{"compound": "amorphous HfO2 with 6.7 OH per nm²", "system": "F atom (bonded to Cl; one of 2 alike) of intact adsorbed ClF3, coverage 0.84 per nm²", "method": "r2SCAN on r2SCAN+rVV10 geometries", "remark": "one small patch, and a learned potential made the glass; at best metastable, as a reacted form is lower", "Bader charge of F (ground state) [e]": -0.46, "range of the initial-state F 1s shifts over the like atoms (highest less lowest) [eV]": 0.27}
{"compound": "β-Si₃N₄(0001) terminated with 6.0 NH₂ and 6.0 NH groups per nm²", "system": "reaction N-H* + SiCl4 → N-SiCl3* + HCl (first ligand exchange), 1.50 nm² simulation cell", "method": "HSE06-D3(BJ)//r2SCAN+rVV10", "remark": "r2SCAN+rVV10 missed its lab check on barriers; a lower path may exist", "activation barrier (from the adsorbed state) [eV]": 0.23, "transition-state energy (relative to the separated reactants) [eV]": -0.42, "reverse barrier (from an intermediate) [eV]": 0.12, "overall barrier (largest rise from any state to a later one, desorption included) [eV]": 0.23}
{"compound": "bcc Mo", "system": "migration of the Al(Mo)–V(Mo) pair, path: the lowest for long-range travel", "method": "GGA-PBEsol", "migration barrier [eV]": 1.43}
{"compound": "C adsorbed on Rh(100)", "system": "1.7 C/nm², most stable site", "method": "rev-vdW-DF2", "height of C above the clean surface's top atoms [Å]": 0.27, "distance from C to the nearest Rh [Å]": 1.99, "Bader charge of C [e]": -0.51}
{"compound": "GaN", "space_group": "P63mc", "system": "wurtzite structure, in shear on (10-10) along [0001], other stresses relaxed", "method": "r²SCAN", "remark": "past the first instability in r2SCAN", "shortest Ga-N distance (among the unstrained crystal's neighbours, at the highest stress) [Å]": 1.89, "longest Ga-N distance (among the unstrained crystal's neighbours, at the highest stress) [Å]": 2.17}
{"compound": "single interstitial In atom in a-Si₂N₂O", "system": "q = +2, EF = Eg/2 above the VBM, average of the lowest-energy sites of all cells", "method": "HSE06 on r2SCAN geometries", "remark": "not checked against measurements; a learned potential made the glass; the guest binds to a flaw of the glass in some cells", "solution energy (against a free In atom) [eV]": 0.81}
{"compound": "Si(100)-(2×1):F with one F on each dimer atom", "system": "etch step (*Si)2(*SiF)Si• + PF5(g) → (*Si)2(*SiF)SiF + PF4(g) (the dangling bond taking F from PF5), in-plane supercell area: 1.18 nm2", "method": "r2SCAN+rVV10", "remark": "this method missed its lab check on barriers; includes a rearrangement after desorption; its electronic state is in doubt; semilocal DFT tends to lower or remove radicals' barriers; the path was followed in a higher electronic state", "overall barrier (largest rise from any state to a later one, desorption included) [eV]": 0.66}
{"compound": "amorphous phase of In-Ga-Zn-O with 2:2:1 cation stoichiometry", "system": "Ga atom (bonded to 4 O and 1 H; to 4 O without the defect; 1.69 Å from the defect) at interstitial H (charge -1; as H on metal; nearest metals Zn at 1.7 Å, Ga at 1.7 Å, Ga at 3.1 Å, Ga at 3.4 Å and Zn at 3.5 Å)", "method": "LAK on r2SCAN geometries", "remark": "such values missed their lab check; a learned potential made the glass; usually not the lowest form at this charge", "quadrupole coupling C_Q of ⁷¹Ga [MHz]": -11.7}